We ran PBEsol on HSE06 geometries on substitutional Ca on the Zr site complexed with substitutional Cl on the O site in monoclinic ZrO2 (charge 0, spin 1/2, on the O site with 3 Zr at a mean 2.09 Å, about C1 symmetry, nucleus: Zr with 7 O at 2.06 to 2.24 Å, 2.22 Å from the atom with the most spin) (remark: this charge is never the stable one) and found that its C_Q(⁹¹Zr) is -27.3 MHz and its net unpaired spin inside the atomic Voronoi polyhedron is -0.007 electrons.